Calculated properties

HSE06 run on tetragonal ScZrTi2P2 (scandium zirconium titanium phosphide) [I4mm, No. 107] finished: DOS within ~0.2 eV of E_F = 0.478 states/eV per atom